Task: estimate the r2SCAN result for Pd2BaO4 in I41/a.
Answer: magnetisation 0.23 T and spin polarisation at Fermi level -91 %

Q: What does r2SCAN give for HfTiPd4Zn2 in P4/mmm?
A: The states at Fermi level with spin-orbit coupling is 0.59 per eV per atom.

Q: What does r2SCAN+rVV10 shifted to the HSE06 gap give for C10H8I3N2Sb in P-1?
A: The theoretical onset above band gap is 0.15 eV, the onset of direct absorption at 10 per μm is 3.34 eV, the direct absorption at 589 nm is 0.00 per μm and the efficiency of an ideal solar cell 0.5 μm thick by direct absorption is 12.9 %.

Task: estimate the r2SCAN result for Co5Mo in P-62m.
Answer: magnetisation 1.14 T and spin polarisation at Fermi level -44 %